DFT results

We ran GGA-PBEsol on iridium pernitride (P2₁/c, no. 14) (-1% uniaxial strain along [010]) and found that its mh* (harmonic average over directions) is 0.409 m₀, its strain energy is 2.577 meV per atom and its axial stress under uniaxial loading (tensile positive) is -8.849 GPa. When HgBe7S6Se2 (P3m1) is calculated with r2SCAN-L, the mh* (harmonic average over directions) is 0.841 m₀.